DFT results

At the HSE06 level, hydrogen incorporated on the phosphorus sublattice (HP) in cubic ordered Ga₀.₇₅Al₀.₂₅P (P4̄3m, No. 215) (an ordered alloy) shows a distance between H and its nearest neighbor Al in the +2 charge state of 1.67 angstrom, a displacement of H from the lattice site in charge state +2 of 0.58 angstrom, a distance between H and its nearest neighbor Ga in the 0 charge state of 1.80 angstrom, a displacement of H from the lattice site in charge state 0 of 1.23 angstrom, a distance between H and its nearest neighbor Ga in the -1 charge state of 1.63 angstrom and a displacement of H from the lattice site in charge state -1 of 1.18 angstrom.